formula  symmetry  case  method  work function φ [eV]
NaCd2  P6/mmm  (11-22) surface  r2SCAN+rVV10  3.26
Pb2Zr6O  P4/mnc  (101) slab  r2SCAN  3.95